Simulation summary

Within r²SCAN on r²SCAN+rVV10 geometries, a surface W atom (bonded to H and 10 W, and to C of the adsorbate; level with the adsorbate-free surface's top heavy atom; one of 2 alike) beside the adsorbed product of the step InMe3 → InMe2* + Me* on bare W(110) slab (coverage 0.88 per nm²) (remark: the product may have lower forms) is found to have an initial-state Bader charge of W (no core hole) of 0.12 e and a Bader charge on W in the core-hole state, including the charge of the hole of -0.45 e.